- (001) Mn5Co6Si surface (No. 71), 17.8-Å-thick slab: HSE06 calculated bandgap 0.00 eV
- orthorhombic copper germanate, point defect Cr_Ge, 1-in-6 replacement: r²SCAN (remark: not the ground state) net spin magnetic moment per cell 8 μB, maximum spin magnetic moment on a single atom 1.654 μB